hexagonal TaN (tantalum(III) nitride) [P-6m2], Gaᵢ migration by optB86b-vdW on r2SCAN geometries (remark: not checked against measurements) => migration energy in the (001) plane 2.56 eV, upper bound on the migration barrier for three-dimensional diffusion 4.18 eV, dissolution energy of Ga at the rate-limiting saddle point (reference: bulk gallium) 12.86 eV, ΔE (true interstitial − most stable form, on a host atom's site) 0.99 eV, interstitial migration energy Em along a path that never takes a substitutional site 1.85 eV
Ag [Fm-3m], Bi migration by the vacancy mechanism, on Ag's site, paired with a vacancy of Ag by RPBE on r2SCAN geometries (remark: not checked against measurements) => activation energy for migration in three dimensions 0.54 eV, E_saddle,max (solute hops) − E_min (solute–vacancy pair) 0.40 eV, vacancy–solute binding energy, positive for attraction 0.19 eV
hexagonal Re (rhenium) [P6₃/mmc], vacancy-mediated Sc diffusion, on the Re sublattice, in a pair with one Re vacancy by RPBE on r2SCAN geometries (remark: not checked against measurements) => migration energy in the (001) plane 1.57 eV, upper bound on the migration barrier for three-dimensional diffusion 1.67 eV, E_saddle,max (solute hops) − E_min (solute–vacancy pair) 0.10 eV, vacancy–solute binding energy, positive for attraction 0.51 eV
orthorhombic TiSi₂ (titanium disilicide) [Cmcm], vacancy-mediated Ge diffusion, on the Si site, paired with a V_Si, axes a < c < b by RPBE on r2SCAN geometries (remark: not checked against measurements; activation energies built on it missed their lab check) => migration energy in the (010) plane 0.93 eV, upper bound on the migration barrier for three-dimensional diffusion 1.91 eV, E_saddle,max (solute hops) − E_min (solute–vacancy pair) 0.69 eV
diffusion of the pair of substitutional S and a vacancy on Al sites along the Σ5 (310)[001] symmetric tilt grain boundary in CsCl-type IrAl by DFT-r2SCAN (remark: not checked against measurements) => migration barrier Em, [001] direction 1.89 eV
cubic Mo₃Al [Pm-3n], Mo vacancy hopping, host-atom diffusion by optB86b-vdW on r2SCAN geometries (remark: not checked against measurements; an upper bound; activation energies built on it missed their lab check) => activation energy for migration in three dimensions 3.35 eV
cubic RuSi (ruthenium monosilicide) [Pm-3m], vacancy-mediated Au diffusion, on the Ru sublattice, in a pair with one Ru vacancy by DFT-r2SCAN (remark: not checked against measurements; an upper bound; activation energies built on it missed their lab check) => activation energy for migration in three dimensions 3.98 eV, E_saddle,max (solute hops) − E_min (solute–vacancy pair) 2.05 eV
trigonal Ni₂Al₃ [P-3m1], vacancy-mediated Ru diffusion, on the Ni sublattice, in a pair with one Ni vacancy by DFT-r2SCAN (remark: not checked against measurements; the whole cell distorts, so it may depend on the cell's size; activation energies built on it missed their lab check) => migration energy in the (001) plane 2.63 eV, upper bound on the migration barrier for three-dimensional diffusion 2.81 eV, E_saddle,max (solute hops) − E_min (solute–vacancy pair) 2.59 eV
hexagonal Ta₅N₆ [P6₃/mcm], Biᵢ migration by RPBE on r2SCAN geometries (remark: not checked against measurements; a lower path may be missing; may be a little too low, as the path may rely on the cell's periodic images) => migration energy in the (001) plane 3.08 eV, upper bound on the migration barrier for three-dimensional diffusion 6.52 eV, dissolution energy of Bi at the rate-limiting saddle point (reference: bulk bismuth) 10.91 eV, interstitial migration energy Em along a path that never takes a substitutional site 12.07 eV
diffusion of the Ti vacancy along the Σ5 (001) twist grain boundary in rock-salt TiN by DFT-PBEsol (remark: not checked against measurements) => migration barrier Em, [310] direction 1.74 eV, migration barrier Em, [-130] direction 1.74 eV, lowest-direction migration energy relative to bulk -2.27 eV, migration barrier in the easiest direction minus the bulk's, plus the segregation energy -3.17 eV
trigonal Ta₂N (tantalum heminitride) [P-31m], Rhᵢ migration by optB86b-vdW on r2SCAN geometries (remark: not checked against measurements; a lower, disordered structure isn't counted) => migration energy in the (001) plane 1.26 eV, activation energy for migration in three dimensions 2.40 eV, dissolution energy of Rh at the rate-limiting saddle point (reference: bulk rhodium) 6.65 eV
hexagonal TaB₂ (tantalum diboride) [P6/mmm], Cdᵢ migration by DFT-r2SCAN (remark: not checked against measurements; the ideal crystal is unstable in this method) => migration energy in the (001) plane 2.75 eV, upper bound on the migration barrier for three-dimensional diffusion 4.86 eV, dissolution energy of Cd at the rate-limiting saddle point (reference: bulk cadmium) 14.17 eV, ΔE (true interstitial − most stable form, on a host atom's site) 2.36 eV, interstitial migration energy Em along a path that never takes a substitutional site 2.55 eV
tetragonal WSi₂ (tungsten silicide) [I4/mmm], vacancy-mediated Re diffusion, on the W sublattice, in a pair with one W vacancy by RPBE on r2SCAN geometries (remark: not checked against measurements; a structure wasn't relaxed in its final electronic state; an upper bound; activation energies built on it missed their lab check) => migration energy in the (001) plane 6.55 eV, upper bound on the migration barrier for three-dimensional diffusion 9.10 eV, E_saddle,max (solute hops) − E_min (solute–vacancy pair) 6.16 eV
tetragonal Nb₄N₃ [I4/mmm], vacancy-mediated Ir diffusion, on the Nb sublattice, in a pair with one Nb vacancy by PBEsol on r2SCAN geometries (remark: not checked against measurements; activation energies built on it missed their lab check) => migration energy in the (001) plane 3.73 eV, upper bound on the migration barrier for three-dimensional diffusion 4.34 eV, E_saddle,max (solute hops) − E_min (solute–vacancy pair) 2.11 eV
HfSiO4 [I41/amd], S migration by the interstitial mechanism, path: the lowest for long-range travel along one line, charge +2 by DFT-HSE06 (remark: not checked against measurements) => Em 1.65 eV, migration volume (positive if pressure raises the barrier) 3.2 Å3, dE_m/dε for in-plane biaxial strain, (001) plane (ε > 0 in tension) -199 meV/%, lower limit over orientations of the slope of hopping barrier versus tensile strain, uniaxial loading along [100] -104 meV/%, maximum strain derivative of the migration barrier over orientations, uniaxial stress along [100] (tensile strain positive) -86 meV/%
tetragonal Ta₄N₅ [I4/m], Reᵢ migration by optB86b-vdW on r2SCAN geometries (remark: not checked against measurements; a lower path may be missing) => activation energy for migration in three dimensions 4.89 eV, dissolution energy of Re at the rate-limiting saddle point (reference: bulk rhenium) 8.28 eV
diffusion of the pair of substitutional C and a vacancy on Si sites in bulk tetragonal MoSi2 by DFT-PBEsol (remark: the same calculation in r2SCAN missed its lab check) => migration energy barrier 1.55 eV
α-elemental tantalum, vacancy-assisted diffusion of substitutional In on Ta sites, path: the lowest for long-range travel by RPBE => Em 0.91 eV
hexagonal WC (tungsten monocarbide) [P-6m2], Beᵢ migration by optB86b-vdW on r2SCAN geometries (remark: not checked against measurements) => migration energy in the (001) plane 5.15 eV, upper bound on the migration barrier for three-dimensional diffusion 6.57 eV, dissolution energy of Be at the rate-limiting saddle point (reference: bulk beryllium) 5.91 eV
rutile germanium(IV) oxide [P4₂/mnm], Beᵢ migration, path: the lowest for long-range travel along one line, charge +2 by DFT-r2SCAN (remark: not checked against measurements) => Em 0.65 eV, migration volume (positive if pressure raises the barrier) 0.7 Å3, dE_m/dε for in-plane biaxial strain, (001) plane (ε > 0 in tension) -57 meV/%, lower limit over orientations of the slope of hopping barrier versus tensile strain, uniaxial loading along [100] -26 meV/%, maximum strain derivative of the migration barrier over orientations, uniaxial stress along [100] (tensile strain positive) -4 meV/%
trigonal Ta₂C (ditantalum carbide) [P-3m1], Gaᵢ migration by RPBE on r2SCAN geometries (remark: not checked against measurements) => migration energy in the (001) plane 3.35 eV, upper bound on the migration barrier for three-dimensional diffusion 3.69 eV, dissolution energy of Ga at the rate-limiting saddle point (reference: bulk gallium) 8.24 eV
diffusion of the pair of substitutional Cu and a vacancy on Ni sites along the (011) twin boundary in MnP-type NiSi by RPBE (remark: not checked against measurements) => migration barrier Em, [100] direction 2.19 eV, migration barrier Em, [01-1] direction 2.19 eV, lowest-direction migration energy relative to bulk -0.11 eV, migration barrier in the easiest direction minus the bulk's, plus the segregation energy -0.56 eV
NbN [P-6m2], Pt migration by the vacancy mechanism, on N's site, paired with a vacancy of N by PBEsol on r2SCAN geometries (remark: not checked against measurements; activation energies built on it missed their lab check) => migration energy in the (001) plane 3.41 eV, upper bound on the migration barrier for three-dimensional diffusion 4.15 eV, E_saddle,max (solute hops) − E_min (solute–vacancy pair) 1.29 eV
hexagonal V₂AlC (vanadium aluminium carbide) [P6₃/mmc], vacancy-mediated Sn diffusion, on the Al sublattice, in a pair with one Al vacancy by PBEsol on r2SCAN geometries (remark: not checked against measurements; activation energies built on it missed their lab check) => migration energy in the (001) plane 0.81 eV, E_saddle,max (solute hops) − E_min (solute–vacancy pair) 0.62 eV
tetragonal Ta₄N₃ [I4/mmm], Wᵢ migration, rock-salt (B1) derivative with ordered vacancies by RPBE on r2SCAN geometries (remark: not checked against measurements) => migration energy in the (001) plane 2.24 eV, activation energy for migration in three dimensions 2.46 eV, dissolution energy of W at the rate-limiting saddle point (reference: bulk tungsten) 10.97 eV
hexagonal VN (vanadium(III) nitride) [P-6m2], vacancy-mediated Ge diffusion, on the N sublattice, in a pair with one N vacancy by DFT-r2SCAN (remark: not checked against measurements; a structure wasn't relaxed in its final electronic state; activation energies built on it missed their lab check) => migration energy in the (001) plane 3.75 eV, upper bound on the migration barrier for three-dimensional diffusion 4.64 eV, E_saddle,max (solute hops) − E_min (solute–vacancy pair) 2.22 eV
CoSi2 [Fm-3m], Zn migration by the interstitial mechanism by PBEsol on r2SCAN geometries (remark: not checked against measurements) => activation energy for migration in three dimensions 2.79 eV, dissolution energy of Zn at the rate-limiting saddle point (reference: bulk zinc) 4.22 eV
rhombohedral perovskite lanthanum aluminium oxide, vacancy-assisted diffusion of substitutional S on O sites, path: the lowest for long-range travel, charge +2 by DFT-r2SCAN (remark: an unconfirmed saddle; not checked against measurements) => Em 1.25 eV
zinc-blende indium monophosphide [F-43m], Kᵢ migration, path: the lowest for long-range travel, charge +1 by DFT-r2SCAN => Em 1.30 eV
BN [F-43m], Ga migration by the interstitial mechanism, path: the lowest for long-range travel, charge +1 by DFT-HSE06 (remark: not checked against measurements) => Em 5.52 eV
hexagonal NbSi₂ (niobium disilicide) [P6₂22], vacancy-mediated Li diffusion, on the Si sublattice, in a pair with one Si vacancy by optB86b-vdW on r2SCAN geometries (remark: not checked against measurements; activation energies built on it missed their lab check) => activation energy for migration in the [001] direction 0.66 eV, upper bound on the migration barrier for three-dimensional diffusion 1.31 eV, E_saddle,max (solute hops) − E_min (solute–vacancy pair) 0.17 eV
tetragonal CuAl₂ (copper dialuminide) [I4/mcm], vacancy-mediated Cd diffusion, on the Al sublattice, in a pair with one Al vacancy by PBEsol on r2SCAN geometries (remark: not checked against measurements; an upper bound; activation energies built on it missed their lab check) => activation energy for migration in the [001] direction 0.92 eV, upper limit of the migration energy within the (110) plane 0.92 eV, upper bound on the migration barrier for three-dimensional diffusion 1.32 eV, E_saddle,max (solute hops) − E_min (solute–vacancy pair) 0.96 eV